Task: estimate the r²SCAN+rVV10 result for GaSbSe (Cm).
Answer: atomic volume 29.4 Å³ per atom